Computed values

unsupported 4-cation-layer (101) slab cleaved from ferroelectric o-HfO2 (Pca21), polar axis c, with 3 H2O taken up on each face and 1 × (H⁺ taken off on the positive face and H⁺ added on the negative face) per 36 Å² cell | r2SCAN+rVV10 (remark: not checked against measurements) | mean bond length in cation layer 1 (counted from the polarization's positive face): 2.090 Å | mean bond length in cation layer 2 (counted from the polarization's positive face): 2.153 Å | mean bond length in cation layer 3 (counted from the polarization's positive face): 2.134 Å | mean bond length in cation layer 4 (counted from the polarization's positive face): 2.131 Å
unsupported 6-cation-layer (001) slab cleaved from ferroelectric o-Hf0.5Zr0.5O2 (Pca21), polar axis c, Hf and Zr in alternate planes, with 1 × (Cl⁻ added on the positive face and H⁺ added on the negative face) per 26 Å² cell | r2SCAN+rVV10 (remark: not checked against measurements) | mean bond length in cation layer 1 (counted from the polarization's positive face): 2.101 Å | mean bond length in cation layer 2 (counted from the polarization's positive face): 2.153 Å | mean bond length in cation layer 3 (counted from the polarization's positive face): 2.141 Å | mean bond length in cation layer 4 (counted from the polarization's positive face): 2.141 Å | mean bond length in cation layer 5 (counted from the polarization's positive face): 2.140 Å | mean bond length in cation layer 6 (counted from the polarization's positive face): 2.100 Å
unsupported 6-cation-layer (001) slab cleaved from ferroelectric o-ZrO2 (Pca21), polar axis c, with 1 × (3 O replaced by 2 N) on each face per 27 Å² cell, faces named by its polarization as cut | r2SCAN+rVV10 (remark: not checked against measurements; the film left that phase as it relaxed, and what it became depends on the search) | mean bond length in cation layer 1 (counted from the polarization's positive face): 2.092 Å | mean bond length in cation layer 2 (counted from the polarization's positive face): 2.147 Å | mean bond length in cation layer 3 (counted from the polarization's positive face): 2.127 Å | mean bond length in cation layer 4 (counted from the polarization's positive face): 2.135 Å | mean bond length in cation layer 5 (counted from the polarization's positive face): 2.149 Å | mean bond length in cation layer 6 (counted from the polarization's positive face): 2.083 Å